Calculations on P42/mnm TaO2(100) on C2/c BiO2(100) with r²SCAN+rVV10 (remark: this method failed a lab check: work of separation) yield a work per unit area to separate the interface into two free surfaces of 2.78 J/m².
With r²SCAN+rVV10, we obtain for Fm-3m NiSi2(110) on P63/mmc Ti2InN(0001) a work per unit area to separate the interface into two free surfaces of 4.34 J/m², a smallest cross-interface atomic separation of 2.41 Å and a ΔΦ (NiSi<sub>2</sub> relative to Ti<sub>2</sub>InN) of -0.17 eV.